Simulation summary

We ran OFR2 on MnIr2Si (space group Fm-3m) and found that its calculated band gap is 0.0 eV.
We ran HSE06 on Cd3Zn2Te4Se (space group Cm) (pressurized to 3 GPa) and found that its calculated band gap is 1.7 eV.
When TiZrVTe6 (space group Cm) (-0.8% biaxial strain parallel to (001)) is calculated with r2SCAN+rVV10, the calculated band gap is 0.0 eV.
We ran revM11 on Te2Se (space group P63mc) (uniaxial [0001] strain of +3%) and found that its calculated band gap is 4.4 eV.